thermal ALD of Rh on Rh(111) from Rh(CH2CHCH2)3, then H2O, doses: 10 Pa for 2 s then 100 Pa for 10 s, with 5 s purges / a mean-field microkinetic model on rev-vdW-DF2 (worse than guessing on published processes) (remark: this model missed its lab check; the model has no sink for the precursor's carbon, so any that stays limits growth; self-limited growth) / net Rh growth per cycle (300 °C): 1.4 atoms/nm² / net Rh growth per cycle (400 °C): 1.6 atoms/nm²